Task: estimate the PBE+D4 result for CdCaI4 (P2/m).
Answer: lowest zone-center optical phonon frequency (negative if imaginary) 40.74 1/cm

Task: estimate the MS2 result for LiGaC (P63/mmc).
Answer: lowest zone-center optical phonon frequency (negative if imaginary) -118.4 1/cm